DFT results

CeFeGe₃ (I4mm) (uniaxial strain ε = +2% along [001]) was studied in PBEsol (remark: doubtful: the average over energy may be far from the value at the Fermi level itself, and can even change the other way), where its mean density of states in a window of roughly ±0.2 eV centred on EF equals 1.105 states/eV per atom.

Within HSE06, In2GaAlP2As2 (Cm) is found to have a volume of 24.3 Å^3/atom.

Within PBEsol, SrGa₂P₂ (R3̄m) is found to have a Voigt–Reuss–Hill shear modulus of 45.85 GPa, a Hill Young's modulus EH of 111.5 GPa, a single-crystal elastic constant C11 of 135.4 GPa, a single-crystal elastic constant C12 of 29.72 GPa, a single-crystal elastic constant C13 of 35.05 GPa and a single-crystal elastic constant C33 of 118.6 GPa.

Within HSE06, TaAu₆Al (P4/mmm) (remark: without LO-TO splitting) is found to have an ω_max(Γ) of 236 1/cm.

Ag2HgSe4 (I41/a) was studied in HSE12, where its average electron effective mass equals 0.32 mₑ.

CaPdAg (Imma) was studied in r2SCAN, where its electron-phonon coupling constant λ equals 0.151 and its electron mean free path λ (300 K) equals 21.99 nm.

Within BLYP, TaPd (P4/nmm) is found to have a mean density of states in a window of roughly ±0.2 eV centred on EF of 0.701 states/eV per atom and a ⟨vF⟩ of 3.887 10⁵ m/s.

Within PBEsol, ordered Mg₀.₆Hg₀.₄Se₀.₆Te₀.₄ (Cm) is found to have a hole eff. mass (directional harmonic avg.) of 0.408 mₑ.

Within TM, ScBN₂ (R3m) is found to have a formation energy of -0.71 eV per atom.

HfCuSn (P6₃mc) (uniaxial strain ε = -1% along [11̄00]) was studied in HSE06, where its volume equals 18.4 Å^3/atom.

LuInTa2O8 (Cm) was studied in HSE06, where its calculated Eg equals 5.58 eV.

ordered In₀.₅Ga₂.₅BSb₄ (R3m) was studied in MACE-MPA-0 (machine-learned potential), where its K0 equals 52 GPa.

Within LAK, K₂CdBr₃Cl (Cm) (remark: doubtful: it includes the strain energy of another functional's geometry) is found to have a ΔH_mix relative to K₂CdBr₄ (C2/m) and K₂CdCl₄ (C2/m) of 5.080 meV per atom.

Within HSE06, ordered Sn₀.₂Ge₀.₈Se₀.₈Te₀.₂ (R3m) (remark: doubtful: it includes the strain energy of another functional's geometry) is found to have a formation energy of -0.18 eV per atom.

Cu3AgCl4 (I-42m) (+0.8% biaxial strain in the (001) plane) was studied in TASK, where its calculated Eg equals 1.51 eV.

Within r2SCAN, Si₂CSn (Fmm2) (ε_biax = -1.5% in the (010) plane) is found to have a strain energy of 6.023 meV per atom and an average in-plane normal stress (+ tensile, − compressive) of -3.526 GPa.

LiRuBr₄ (I4̄) was studied in PBEsol+SOC, where its maximum absolute m_orb over all atomic sites equals 0.283 Bohr magnetons.

Within TASK, LaPdGaZn (R3m) is found to have a mean density of states in a window of roughly ±0.2 eV centred on EF of 0.752 states/eV per atom and a ⟨vF⟩ of 4.393 10⁵ m/s.

Within optB86b-vdW, PdNiB₂ (Pmn2₁) is found to have a mean density of states in a window of roughly ±0.2 eV centred on EF of 0.398 states/eV per atom.

InSnI3 (C2/m) was studied in r2SCAN, where its hole eff. mass (directional harmonic avg.) equals 0.500 mₑ.

Within PBEsol, MnCo7 (Fm-3m) is found to have a magnetic moment per atom of 1.47 μB per atom.

Within SCAN, PtPdZn (I4mm) is found to have a mean density of states in a window of roughly ±0.2 eV centred on EF of 0.362 states/eV per atom and a ⟨vF⟩ of 8.539 10⁵ m/s.

NiPtGeO₆ (Cm) was studied in r²SCAN+rVV10, where its average electron effective mass equals 1.78 mₑ.

Al₃BN₂P₂ (P4̄m2) was studied in PBEsol (remark: doubtful: the gap is so narrow that the bands may be inverted), where its average electron effective mass equals 0.37 mₑ.

Within HSE06, TiCuZnGa (Pmmm) (lattice parameters set to TiAuZnGa values) (remark: doubtful: the k-mesh, or the interpolation on it, may be too coarse) is found to have a mean density of states in a window of roughly ±0.2 eV centred on EF of 0.531 states/eV per atom and a ⟨vF⟩ of 4.759 10⁵ m/s.

Zn₂SiS₄ (Fd3̄m) was studied in PBEsol, where its maximum zone-centre vibrational frequency of the computational cell equals 428.8 1/cm, its VRH Poisson's ratio equals 0.328, its longitudinal acoustic velocity (polycrystalline average) equals 6.075 km s⁻¹, its S-wave velocity of the polycrystalline material equals 3.073 km s⁻¹ and its ΘD (elastic) equals 395.1 K.

ordered Fe₃Sn₀.₅Ge₀.₅ (P4/mmm) (lattice parameters set to Fe₆GaGe values) was studied in HSE06 (remark: doubtful: it relaxed to a cell whose proportions differ from the given one's by over 8%), where its mean density of states in a window of roughly ±0.2 eV centred on EF equals 0.332 states/eV per atom, its spin polarization ratio near the Fermi energy equals -27.77 % and its largest local spin magnetic moment μ_spin equals 3.087 Bohr magnetons.

Within SevenNet-0 (machine-learned potential), Nb₂CuC (R3̄m) is found to have a formation energy of -0.31 eV per atom.

Within PBEsol, KHBr2 (R-3m) (on the lattice of KHCl2) is found to have a calculated Eg of 4.78 eV.

Within PBEsol+SOC, VAu₅ (P2/m) (ε_biax = +1.5% in the (001) plane) is found to have a magnetic moment per atom of 0.00 μB per atom.

LaAlOTe₂ (Pca2₁) was studied in HSE06, where its volume equals 25.3 Å^3/atom.

Ga₂B₄As₃Bi₃ (P3m1) was studied in r2SCAN, where its frequency of the lowest Γ-point optical mode (negative values denote imaginary frequencies) equals 40.45 1/cm.